Computed values

Pb<sub>2</sub>BiTaO<sub>6</sub> (Pmm2); rev-vdW-DF2; formation enthalpy -1.9 eV/atom
CdSnS2 (P-6m2); r2SCAN+rVV10 (remark: doubtful: it includes the strain energy of another functional's geometry); formation enthalpy -0.4 eV/atom
TiWCN (R3m); rev-vdW-DF2; formation enthalpy -0.8 eV/atom
ordered GeS<sub>0.8</sub>Se<sub>0.2</sub> (Immm); PET-MAD-S 1.6 (machine-learned potential); formation enthalpy -0.2 eV/atom